crystal; system; method; remark; activation energy for defect diffusion (charge +2, 100–400 °C) [eV]; log10 D0 (cm²/s), q = +2, 100–400 °C
missing oxygen atom in an amorphous InGaZnO4 network quenched at 270 K/ps; simulation cell of 168 atoms, sample ID 6; DD-PBE0 + transition-state theory with r²SCAN prefactors; "a learned potential made the glass; not checked against measurements"; 1.31; -1.2